ZrLaF7 (P21, monoclinic) | DFT (r2SCAN) | frequency of the strongest Raman-active phonon: 620 cm⁻¹ | area percentage of the strongest Raman peak: 27 | absolute Raman scattering efficiency of the strongest line: 16 ×10⁻⁹ per cm per sr | total Raman scattering efficiency: 62 ×10⁻⁹ per cm per sr | average ion-clamped dielectric constant: 2.21